We ran PBEsol on the band of the antisymmetric N-C stretch of CH3 bonded to N (mixed with the rock of CH3 bonded to N; the lower in wavenumber of 2 such; one mode per cell) at the reacting site after the step O-H* + SiMe2(NMe2)2 → O-SiMe(NMe2)2* + CH4 on low-cristobalite SiO2(101) (single-silanol coverage: 4.9 nm⁻²) (1.6 nm² per periodic cell) (remark: not checked against measurements; the product may have lower forms) and found that its infrared intensity (per cell, field normal to the surface) is 3.3 km/mol.